DFT results

Crystal & Symmetry & Case & Functional & Result \\
\hline
FMnO$_{3}$P & #186 & - & r2SCAN+rVV10 & density 3.52 g/cm³; energy above competing phases 16 meV/atom; cohesive energy 5.21 eV/atom \\
B$_{2}$H$_{8}$KP & #44 & - & PBE & density 1.09 g/cm³; energy above competing phases -4 meV/atom; cohesive energy 3.19 eV/atom \\
CoLa$_{2}$MnO$_{6}$ & #11 & - & r2SCAN & formation energy -2.81 eV per atom \\
Co$_{3}$Ta & #194 & - & r2SCAN & net magnetic moment 0.00 μB per atom \\
BiCaLi & #62 & - & r2SCAN+rVV10 & density 5.53 g/cm³; cohesive energy 3.10 eV/atom \\
AgCu$_{3}$Na$_{2}$O$_{6}$ & #12 & - & r2SCAN+rVV10 & shear modulus 31 GPa; Young's modulus 81 GPa \\
Cr3Ti3O8 & R-3m & double counting: fixed, kelvin: 600 & PBEsol+DMFT at 600 K with a fixed double counting & magnetic ions' share of the states at the poorer edge of the gap by DMFT, taken as 0 if there is no gap or a wide band sets it 0.0 % \\
AgBi$_{2}$O$_{6}$V & #8 & - & r2SCAN & shear modulus 18 GPa; Young's modulus 51 GPa \\